Computed values

| Crystal | Symmetry | Functional | Result |
|---|---|---|---|
| triclinic C16H24Cl2N2O4 | No. 2 | r²SCAN+rVV10 | magnitude of the Cl quadrupole coupling constant 66.9 MHz; highest nuclear quadrupole resonance frequency of chlorine 33.5 MHz |
| triclinic C15H11IO2S | No. 2 | r²SCAN+rVV10 | magnitude of the I quadrupole coupling constant 1804 MHz; highest nuclear quadrupole resonance frequency of iodine 541 MHz |
| tetragonal Zn8Cu4Zr | No. 139 | r2SCAN meta-GGA | magnitude of the Cu quadrupole coupling constant 9.52 MHz; highest nuclear quadrupole resonance frequency of copper 5.34 MHz |
| orthorhombic ZrGeSeS3 | No. 36 | r²SCAN+rVV10 | magnitude of the Ge quadrupole coupling constant 65.2 MHz; highest nuclear quadrupole resonance frequency of germanium 10.9 MHz; principal EFG component V_zz at the Se site 17.3 ×10²¹ V/m²; EFG asymmetry (Se) 0.02 |
| Ca2MgF6 | P42/mnm | r2SCAN meta-GGA | magnitude of the Mg quadrupole coupling constant 3.03 MHz; highest nuclear quadrupole resonance frequency of magnesium 0.855 MHz |
| Cu2Ga2TeS3 | C2 | r2SCAN meta-GGA | magnitude of the Ga quadrupole coupling constant 3.24 MHz; highest nuclear quadrupole resonance frequency of gallium 1.63 MHz; principal EFG component V_zz at the Te site -29.4 ×10²¹ V/m²; EFG asymmetry (Te) 0.69 |
| monoclinic InCa2SbAs | No. 11 | r²SCAN+rVV10 | magnitude of the Sb quadrupole coupling constant 398 MHz; highest nuclear quadrupole resonance frequency of antimony 114 MHz; principal EFG component V_zz at the As site 13.0 ×10²¹ V/m²; EFG asymmetry (As) 0.40; magnitude of the As quadrupole coupling constant 97.5 MHz; highest nuclear quadrupole resonance frequency of arsenic 50.0 MHz |
| CsK3ZnBi2 | P63/mmc | r²SCAN+rVV10 | magnitude of the Zn quadrupole coupling constant 42.6 MHz; highest nuclear quadrupole resonance frequency of zinc 12.8 MHz; principal EFG component V_zz at the Bi site 28.7 ×10²¹ V/m²; EFG asymmetry (Bi) 0.00; magnitude of the Bi quadrupole coupling constant 293 MHz; highest nuclear quadrupole resonance frequency of bismuth 48.8 MHz |
| tetragonal LaOF | - | r2SCAN meta-GGA | magnitude of the O quadrupole coupling constant 0.091 MHz; highest nuclear quadrupole resonance frequency of oxygen 0.027 MHz; principal EFG component V_zz at the F site -0.03 ×10²¹ V/m²; EFG asymmetry (F) 0.00 |
| trigonal PaInKCl6 | No. 163 | r²SCAN+rVV10 | magnitude of the In quadrupole coupling constant 38.4 MHz; highest nuclear quadrupole resonance frequency of indium 6.39 MHz; principal EFG component V_zz at the Cl site 3.73 ×10²¹ V/m²; EFG asymmetry (Cl) 0.61; magnitude of the Cl quadrupole coupling constant 7.37 MHz; highest nuclear quadrupole resonance frequency of chlorine 3.90 MHz |
| monoclinic CsBS3O11 | No. 14 | r2SCAN meta-GGA | magnitude of the B quadrupole coupling constant 0.532 MHz; highest nuclear quadrupole resonance frequency of boron 0.285 MHz |
| KGaGeTe3 | Cmcm | r²SCAN+rVV10 | magnitude of the Ga quadrupole coupling constant 20.3 MHz; highest nuclear quadrupole resonance frequency of gallium 10.4 MHz; principal EFG component V_zz at the Ge site 1.43 ×10²¹ V/m²; EFG asymmetry (Ge) 0.39; magnitude of the Ge quadrupole coupling constant 6.80 MHz; highest nuclear quadrupole resonance frequency of germanium 1.12 MHz |
| Ca2NiCu3Sb4 | P-4m2 | r2SCAN meta-GGA | magnitude of the Ni quadrupole coupling constant 1.94 MHz; highest nuclear quadrupole resonance frequency of nickel 0.969 MHz |
| orthorhombic NbTaB | No. 63 | r2SCAN meta-GGA | magnitude of the Nb quadrupole coupling constant 22.1 MHz; highest nuclear quadrupole resonance frequency of niobium 3.68 MHz; principal EFG component V_zz at the B site 0.30 ×10²¹ V/m²; EFG asymmetry (B) 0.50; magnitude of the B quadrupole coupling constant 0.291 MHz; highest nuclear quadrupole resonance frequency of boron 0.151 MHz |
| monoclinic TiBi3SbO9 | No. 4 | r2SCAN meta-GGA | magnitude of the Sb quadrupole coupling constant 109 MHz; highest nuclear quadrupole resonance frequency of antimony 31.8 MHz |
| monoclinic CoCu3Cl2F6 | No. 12 | r²SCAN+U | magnitude of the Cl quadrupole coupling constant 26.5 MHz; highest nuclear quadrupole resonance frequency of chlorine 13.5 MHz |
| monoclinic HfGeSe6 | No. 12 | r²SCAN+rVV10 | magnitude of the Ge quadrupole coupling constant 64.3 MHz; highest nuclear quadrupole resonance frequency of germanium 10.7 MHz |
| monoclinic UCaSr2S6 | No. 14 | r²SCAN+rVV10 | magnitude of the Ca quadrupole coupling constant 0.620 MHz; highest nuclear quadrupole resonance frequency of calcium 0.127 MHz; principal EFG component V_zz at the U site 6.34 ×10²¹ V/m²; EFG asymmetry (U) 0.73 |
| In2CrF6 | P-1 | r²SCAN+U | magnitude of the Cr quadrupole coupling constant 13.4 MHz; highest nuclear quadrupole resonance frequency of chromium 7.04 MHz |
| ReCl6 | R-3 | r²SCAN+rVV10 | magnitude of the Cl quadrupole coupling constant 23.9 MHz; highest nuclear quadrupole resonance frequency of chlorine 12.0 MHz |
| La2RuZn3 | R-3m | r2SCAN meta-GGA | magnitude of the Ru quadrupole coupling constant 2.97 MHz; highest nuclear quadrupole resonance frequency of ruthenium 0.890 MHz; principal EFG component V_zz at the Zn site -3.41 ×10²¹ V/m²; EFG asymmetry (Zn) 0.00; magnitude of the Zn quadrupole coupling constant 10.1 MHz; highest nuclear quadrupole resonance frequency of zinc 3.02 MHz |
| Pd2GeAs | Pmc21 | r2SCAN meta-GGA | magnitude of the As quadrupole coupling constant 49.2 MHz; highest nuclear quadrupole resonance frequency of arsenic 27.9 MHz |
| Ba2ZnGa4Al3 | P-4m2 | r2SCAN meta-GGA | magnitude of the Zn quadrupole coupling constant 8.25 MHz; highest nuclear quadrupole resonance frequency of zinc 2.47 MHz |
| tetragonal ZnCu3La2Ge4 | No. 115 | r2SCAN meta-GGA | magnitude of the Zn quadrupole coupling constant 6.14 MHz; highest nuclear quadrupole resonance frequency of zinc 1.84 MHz |
| Ba3PdIn2 | C2/c | r2SCAN meta-GGA | magnitude of the In quadrupole coupling constant 177 MHz; highest nuclear quadrupole resonance frequency of indium 29.3 MHz |
| tetragonal ZnNi4 | No. 87 | r2SCAN meta-GGA | magnitude of the Zn quadrupole coupling constant 0.719 MHz; highest nuclear quadrupole resonance frequency of zinc 0.216 MHz |
| orthorhombic BaKAsO4 | No. 62 | r2SCAN meta-GGA | magnitude of the Ba quadrupole coupling constant 49.5 MHz; highest nuclear quadrupole resonance frequency of barium 27.4 MHz; principal EFG component V_zz at the As site 0.96 ×10²¹ V/m²; EFG asymmetry (As) 0.61; magnitude of the As quadrupole coupling constant 7.20 MHz; highest nuclear quadrupole resonance frequency of arsenic 3.81 MHz |
| orthorhombic RhSrCsF6 | No. 74 | r2SCAN meta-GGA | magnitude of the Sr quadrupole coupling constant 60.4 MHz; highest nuclear quadrupole resonance frequency of strontium 9.45 MHz; principal EFG component V_zz at the Rh site 11.1 ×10²¹ V/m²; EFG asymmetry (Rh) 0.06 |
| Na3CaIn3Cl8 | R-3m | r²SCAN+rVV10 | magnitude of the Ca quadrupole coupling constant 0.302 MHz; highest nuclear quadrupole resonance frequency of calcium 0.065 MHz; principal EFG component V_zz at the In site -2.79 ×10²¹ V/m²; EFG asymmetry (In) 0.22; magnitude of the In quadrupole coupling constant 52.0 MHz; highest nuclear quadrupole resonance frequency of indium 8.63 MHz |
| monoclinic ReAcTl2O6 | No. 12 | r2SCAN meta-GGA | magnitude of the Re quadrupole coupling constant 278 MHz; highest nuclear quadrupole resonance frequency of rhenium 81.5 MHz |
| Li5SbS | P4/mmm | r2SCAN meta-GGA | magnitude of the S quadrupole coupling constant 1.84 MHz; highest nuclear quadrupole resonance frequency of sulfur 0.922 MHz |
| monoclinic NpKRb2Cl6 | No. 14 | r²SCAN+U | magnitude of the K quadrupole coupling constant 0.473 MHz; highest nuclear quadrupole resonance frequency of potassium 0.267 MHz |